First-principles data

tetragonal CuMoSbO6 (P4_2nm) by r²SCAN+U => Cu 3d electron count per atom (filled states) 9.2, Cu 3d-band center vs. VBM (occupied states) -2.42 eV, Mo 4d electron count per atom (filled states) 3.5, Mo 4d-band center vs. VBM (occupied states) -4.72 eV, Sb 5s electron count per atom (filled states) 0.7, Sb 5s-band center vs. VBM (occupied states) -9.38 eV
monoclinic Cr3Se2S2 (C2/m) by DFT (r2SCAN) => Cr 3d electron count per atom (filled states) 4.7, band center ε_3d − EF of occupied Cr states -2.90 eV, Se 4p electron count per atom (filled states) 4.7, band center ε_4p − EF of occupied Se states -3.99 eV, S 3p electron count per atom (filled states) 4.7, band center ε_3p − EF of occupied S states -4.20 eV
orthorhombic nickel selenite (Pnma) by r²SCAN+U => Ni 3d electron count per atom (filled states) 8.2, Ni 3d-band center vs. VBM (occupied states) -3.01 eV, Se 4p electron count per atom (filled states) 2.1, Se 4p-band center vs. VBM (occupied states) -5.19 eV, O 2p electron count per atom (filled states) 5.0, O 2p-band center vs. VBM (occupied states) -3.36 eV
monoclinic Ca4Y3S8 (C2/m) by DFT (r2SCAN) => Y 4d electron count per atom (filled states) 1.9, S 3p electron count per atom (filled states) 5.1, band center ε_3p − EF of occupied S states -4.08 eV